HfZr2Se6 (R-3), sheet, 3 layers; PBE+D3(BJ); cleavage energy 0.47 J/m²
BiSbTe3 (P21/m), sheet, 1 layer; PET-OMat-S+D3(BJ) (machine-learned potential); cleavage energy 0.39 J/m²
ScGaS3 (P3m1), sheet, 3 layers; DFT (LDA); cleavage energy 0.50 J/m²
zirconium(IV) molybdate (P3̄m1), sheet, 2 layers; vdW-DF-cx; cleavage energy 0.52 J/m²
gallium monotelluride (R3m), sheet, 2 layers; PET-MAD-S 1.6+D3(BJ) (machine-learned potential); cleavage energy 0.27 J/m²
MnFeCl₄ (C2/m), sheet, 1 layer; DFT (LDA); cleavage energy 0.22 J/m²
PAsO₄ (Pnma), sheet, 2 layers; MACE-MPA-0+D3(BJ) (machine-learned potential); cleavage energy 0.83 J/m²
2H-stannic sulfide, sheet, 1 layer; PET-OMAD-S+D3(BJ) (machine-learned potential); cleavage energy 0.49 J/m²
Sb₂Ge₃O₉ (P6₃/m), sheet, 1 layer; MACE-MPA-0+D3(BJ) (machine-learned potential); cleavage energy 0.72 J/m²
Ge₂P₂Te (P3̄m1), sheet, 3 layers; PBE+D3(BJ) (remark: doubtful); cleavage energy 0.63 J/m²
titanium disulphide (P3̄m1), sheet, 4 layers; PBE+D3(BJ); cleavage energy 0.56 J/m²
boron monoarsenide (P6₃/mmc), sheet, 3 layers; rev-vdW-DF2; cleavage energy 0.32 J/m²
Ge2SSe (Pmc21), sheet, 2 layers; rev-vdW-DF2; cleavage energy 0.49 J/m²
alpha-diarsenic triselenide, sheet, 3 layers; PBE+D3(BJ); cleavage energy 0.47 J/m²
WMo₃S₈ (Pm), sheet, 2 layers; SevenNet-l3i5+D3(BJ) (machine-learned potential); cleavage energy 0.56 J/m²
3R-molybdenum(IV) selenide, sheet, 3 layers; PET-OMat-S+D3(BJ) (machine-learned potential); cleavage energy 0.56 J/m²
SnSb₂Te₄ (R3̄m), sheet, 2 layers; DFT (LDA); cleavage energy 0.32 J/m²
ZnWO4 (C2/c), sheet, 2 layers; rVV10; cleavage energy 0.45 J/m²
platinum disulphide (P3̄m1), sheet, 3 layers; PBE+D3(BJ); cleavage energy 0.62 J/m²
Ga₂SeS (P3̄m1), sheet, 2 layers; PBE+D3(BJ); cleavage energy 0.32 J/m²
HfZrS₄ (P2/m), sheet, 3 layers; MACE-MPA-0+D3(BJ) (machine-learned potential); cleavage energy 0.41 J/m²
tungsten sulfide selenide (C2/m), sheet, 1 layer; SevenNet-0+D3(BJ) (machine-learned potential); cleavage energy 0.52 J/m²
BiSbSeTe₂ (P2₁/m), sheet, 1 layer; PBE+D3(BJ); cleavage energy 0.42 J/m²
rhombohedral tungsten(IV) sulfide, sheet, 2 layers; r²SCAN+D3(BJ); cleavage energy 0.48 J/m²
AlScO₃ (P3m1), sheet, 3 layers; MACE-MPA-0+D3(BJ) (machine-learned potential); cleavage energy 1.24 J/m²
Sb₂SeTe₂ (Pm), sheet, 2 layers; PBE+D3(BJ); cleavage energy 0.43 J/m²
γ-gallium monoselenide, sheet, 3 layers; PBE+D3(BJ); cleavage energy 0.31 J/m²
Ge₂Bi₃SbTe₈ (Pm), sheet, 2 layers; rev-vdW-DF2 (remark: doubtful); cleavage energy 0.32 J/m²
ZrTiSe₃Te (Pm), sheet, 1 layer; r²SCAN+D3(BJ); cleavage energy 0.37 J/m²
ZrSn₃S₈ (P2/m), sheet, 1 layer; PET-OMat-S+D3(BJ) (machine-learned potential); cleavage energy 0.33 J/m²
1T-tantalum disulphide, sheet, 3 layers; optB88-vdW; cleavage energy 0.56 J/m²
diantimony trisulfide (R3̄m), sheet, 3 layers; PBE+D3; cleavage energy 0.33 J/m²